Computed values

Crystal; Symmetry; Case; Functional; Result
Cd8Al8BiSb7Te8; P1; -; HSEsol; heat of formation -0.4 eV atom⁻¹
ZrPdSi; Pnma; -; DFT (PBEsol); net spin moment 0.0 Bohr magnetons per atom
Bi3NbO7; C2221; -; HSE06 with spin-orbit coupling where it matters, at 300 K; electron density-of-states effective mass (HSE06) 0.71 m₀
KNaLaNbO5; P4/nmm; neutral O vacancy; r2SCAN meta-GGA; total magnetic moment change ΔM upon vacancy formation 0.00 μ_B